DFT results

According to r²SCAN+rVV10, a single Sb adatom on bare TiN(100) (remark: this method missed its lab check on barriers; the program warned about an electronic state) has a lowest-barrier direction's hop activation energy of 0.818 eV.